Simulation summary

reaction of IrH(CO)₄ with HI to form IrI(CO)₄ and H₂ in the gas phase; r2SCAN-D4//ωB97X-D3(BJ) (remark: the same calculation in ωB97M-V missed its lab check on transition metals' reaction enthalpies); H(products) − H(reactants) at 298 K -25.6 kJ mol⁻¹
the gas-phase ligand exchange HfI4 + GeH4 → HfHI3 + GeH3I; CCSD(T)//ωB97X-D3(BJ) (remark: not checked against measurements); H(products) − H(reactants) at 298 K 122.3 kJ mol⁻¹
the gas-phase protolysis GeCl4 + PH3 → GeCl3PH2 + HCl; PW6B95-D3(BJ)//ωB97X-D3(BJ); H(products) − H(reactants) at 298 K 25.1 kJ mol⁻¹
the gas-phase protolysis SiCl(CH3)3 + CH3CH2OH → SiCl(CH3)2(OCH2CH3) + CH4; ωB97M-V//ωB97X-D3(BJ); H(products) − H(reactants) at 298 K -112.5 kJ mol⁻¹; Δ_rG(100 °C, 1 bar) -105.4 kJ mol⁻¹; Δ_rG(200 °C, 1 bar) -102.5 kJ mol⁻¹; Δ_rG(300 °C, 1 bar) -99.5 kJ mol⁻¹; Δ_rG(400 °C, 1 bar) -96.2 kJ mol⁻¹
gas-phase ligand-exchange reaction RuF₅ + Al(C₂H₅)₃ → Ru(C₂H₅)F₄ + Al(C₂H₅)₂F; PBE0-D3(BJ)//ωB97X-D3(BJ) (remark: not checked against measurements); H(products) − H(reactants) at 298 K -321.5 kJ mol⁻¹
the gas-phase abstraction Ga(C2H5)3 + CH3 → Ga(CH3CH)(C2H5)2 + CH4; PBE0-D3(BJ)//ωB97X-D3(BJ); H(products) − H(reactants) at 298 K -48.6 kJ mol⁻¹
gas-phase ligand exchange Ta((CH3)3CN)(N(CH3)2)3 + Al(CH3)3 → Ta((CH3)3CN)(N(CH3)2)2(CH3) + Al(N(CH3)2)(CH3)2; ωB97M-V//ωB97X-D3(BJ) (remark: not checked against measurements); H(products) − H(reactants) at 298 K -2.0 kJ mol⁻¹; Δ_rG(100 °C, 1 bar) -6.1 kJ mol⁻¹; Δ_rG(200 °C, 1 bar) -7.8 kJ mol⁻¹; Δ_rG(300 °C, 1 bar) -9.7 kJ mol⁻¹; Δ_rG(400 °C, 1 bar) -11.6 kJ mol⁻¹
vapor-phase conversion of RhH(CO)₃ into RhHCl₂(CO)₃ via Cl₂ oxidative addition; PBE0-D3(BJ)//ωB97X-D3(BJ) (remark: the same calculation in ωB97M-V missed its lab check on transition metals' reaction enthalpies; the path may end in a higher isomer of the product); H(products) − H(reactants) at 298 K -198.4 kJ mol⁻¹
gas-phase ligand-exchange reaction TaHI₄ + BH₃ → TaH₂I₃ + BH₂I; ωB97M-V//ωB97X-D3(BJ) (remark: not checked against measurements); H(products) − H(reactants) at 298 K 55.2 kJ mol⁻¹; Δ_rG(100 °C, 1 bar) 45.6 kJ mol⁻¹; Δ_rG(200 °C, 1 bar) 42.4 kJ mol⁻¹; Δ_rG(300 °C, 1 bar) 39.1 kJ mol⁻¹; Δ_rG(400 °C, 1 bar) 35.7 kJ mol⁻¹
reaction of SiBr(OH)₃ with H₂O to form Si(OH)₄ and HBr in the gas phase; CCSD(T)//ωB97X-D3(BJ); H(products) − H(reactants) at 298 K -25.4 kJ mol⁻¹
gas-phase abstraction Ru(cymene)(tmm) + F → Ru(cyclo[C(CH(CH3)2)CHCHC(CH2)CHCH])(tmm) + HF, cymene: p-cymene, tmm: trimethylenemethane; ωB97M-V//ωB97X-D3(BJ) (remark: this method missed its lab check on transition metals' reaction enthalpies); H(products) − H(reactants) at 298 K -175.8 kJ mol⁻¹; Δ_rG(100 °C, 1 bar) -180.1 kJ mol⁻¹; Δ_rG(200 °C, 1 bar) -181.6 kJ mol⁻¹; Δ_rG(300 °C, 1 bar) -183.2 kJ mol⁻¹; Δ_rG(400 °C, 1 bar) -184.9 kJ mol⁻¹
gas-phase protolysis of the aluminum complex Al(CH₃CH(CH₃)O)(CH₃)₂ by PH₃ to give Al(CH₃)₂(PH₂) + CH₃CH(CH₃)OH; PW6B95-D3(BJ)//ωB97X-D3(BJ); H(products) − H(reactants) at 298 K 94.8 kJ mol⁻¹
the gas-phase abstraction NbCl5 + GeH3 → NbCl4 + GeH3Cl; r2SCAN-D4//ωB97X-D3(BJ) (remark: the same calculation in ωB97M-V missed its lab check on transition metals' reaction enthalpies); H(products) − H(reactants) at 298 K -95.1 kJ mol⁻¹
vapor-phase conversion of CoCl₂ and SiCl₃ into CoCl and SiCl₄ by an abstraction mechanism; CCSD(T)//ωB97X-D3(BJ) (remark: the same calculation in ωB97M-V missed its lab check on transition metals' reaction enthalpies; a large T1 diagnostic); H(products) − H(reactants) at 298 K -40.0 kJ mol⁻¹
the gas-phase protolysis AlF3 + CH3C(O)OH → Al(CH3C(O)O)F2 + HF; ωB97M-V//ωB97X-D3(BJ); H(products) − H(reactants) at 298 K -51.1 kJ mol⁻¹; Δ_rG(100 °C, 1 bar) -40.3 kJ mol⁻¹; Δ_rG(200 °C, 1 bar) -37.4 kJ mol⁻¹; Δ_rG(300 °C, 1 bar) -34.6 kJ mol⁻¹; Δ_rG(400 °C, 1 bar) -31.9 kJ mol⁻¹
the gas-phase ligand exchange Ru(CH3)Cp(CO)2 + GeH4 → RuHCp(CO)2 + GeH3CH3; r2SCAN-D4//ωB97X-D3(BJ) (remark: not checked against measurements); H(products) − H(reactants) at 298 K -53.7 kJ mol⁻¹